- SrCa3O12 [C2, monoclinic]: r2SCAN0 calculated band gap 5.76 eV
- AgLiIn2Te4 [I-4, tetragonal]: DFT-HSE06 calculated band gap 1.63 eV
- CoNi7 [Fm-3m, cubic]: optB86b-vdW total magnetic moment per atom 0.75 μB per atom
- Ta3Pd2PtIn3 [P-62m, hexagonal]: r2SCAN+rVV10 E_f -0.16 eV atom⁻¹
- BAlAs2 [P3m1, trigonal]: SevenNet-0 (machine-learned potential) volume per atom 18.2 A^3/atom
- Hf3Ru4Zn [R-3m, rhombohedral]: PET-OMat-S (machine-learned potential) E_f -0.60 eV atom⁻¹
- HfTiO4 [P-421m, tetragonal], -1.6% biaxial strain in the (001) plane: PET-MAD-S 1.6 (machine-learned potential) volume per atom 11.2 A^3/atom
- Co5Al [P-62m, hexagonal], at 4 GPa: DFT-r2SCAN (remark: doubtful) volume per atom 10.9 A^3/atom